DFT results

Task: estimate the r2SCAN result for an O atom (bonded to 3 In and 2 Zn; to 3 In and 1 Zn without the defect; 2.79 Å from the defect) at an O vacancy holding two H (charge 0; as two H on metals; the missing O was bonded to 3 In and 1 Zn; nearest metals In at 2.1 Å, In at 2.1 Å, Zn at 2.3 Å, In at 2.5 Å and Zn at 2.9 Å) in amorphous In-Ga-Zn oxide (In:Ga:Zn = 3:1:1) (remark: such values missed their lab check; a learned potential made the glass).
Answer: quadrupole coupling C_Q of ¹⁷O -1.29 MHz and field-gradient asymmetry η 0.41

Task: estimate the PBEsol on r2SCAN+rVV10 geometries result for a free-standing (100) film of 6 cation layers cut from polar orthorhombic (Pca21) ZrO2 (polar axis c, with 1 × (O added as a peroxide) on each face per 26 Å² cell) (remark: not checked against measurements; the bare film is only metastable; it may have no barrier to the lower form; only metastable).
Answer: energy change from the bare film (per O added as a peroxide, taking up O2, negative if favorable) -0.097 eV

Q: What does HSE06 give for hydrogen interstitial near the interface between orthorhombic Hf0.5Zr0.5O2(100) and amorphous Al2O3 (0.9 Å into the orthorhombic Hf0.5Zr0.5O2 from interface 2, bonded to 1 O at charge +1, bonded to 1 Al + 1 Hf + 1 Zr at charge -1) (remark: one site in one model; this method missed its lab check)?
A: The transition level above valence band of orthorhombic Hf0.5Zr0.5O2 (+1/-1) is 3.73 eV, the transition level below conduction band of orthorhombic Hf0.5Zr0.5O2 (+1/-1) is 1.83 eV, the transition level above valence band of amorphous Al2O3 (+1/-1) is 3.24 eV and the transition level below conduction band of amorphous Al2O3 (+1/-1) is 2.20 eV.

Q: What does RPBE give for fluorine diffusion along the Σ=5 (001) twist boundary of face-centred cubic Rh (remark: the same calculation in r2SCAN missed its lab check)?
A: The migration barrier of the pair of substitutional F and a vacancy on Rh sites (along [310]) is 1.05 eV, the migration barrier of the pair of substitutional F and a vacancy on Rh sites (along [-130]) is 1.11 eV, the migration barrier of the interstitial F (along [310]) is 0.85 eV and the migration barrier of the interstitial F (along [-130]) is 0.85 eV.

Task: estimate the r2SCAN-D4//ωB97X-D3(BJ) result for the ligand-exchange pathway from Al(C2H5)(CH3)Cl + Zn(C2H5)2 to Al(C2H5)2Cl + Zn(C2H5)(CH3) in the gas phase (remark: not checked against measurements; the saddle lies below the separated products).
Answer: activation enthalpy at 298 K (from separated reactants, singlet path) -62.0 kJ/mol

Q: What does HISS give for the complex formed by a B dopant on a C site and a Si vacancy in 4H-silicon carbide (at the h site of C and the k site of Si, spin moment 1 μB in charge state -2 and 0 μB in charge state -3) (remark: the same atoms are lower as another defect; such values missed their lab check)?
A: The emission width at 0 K (hole capture at charge -3) is 0.41 eV.

Task: estimate the PBEsol on HSE06 geometries result for a Pt dopant on a Si site in zinc-blende Si0.5Ge0.5 (an ordered alloy, charge +1, spin 1/2, about C3v symmetry, nucleus: Pt with 4 Ge at 2.42 to 2.43 Å, part of the defect and with the most spin) (remark: sensitive to the k-mesh).
Answer: net spin on the atom (in its Voronoi cell) 0.180 electrons

Q: What does RPBE give for a single Co adatom at an A step (with a square microfacet) of Ir(111) (remark: the same calculation in r2SCAN+rVV10 missed its lab check on metal adatoms)?
A: The adsorption energy at the step's foot, from the free atom (negative if bound) is -4.504 eV.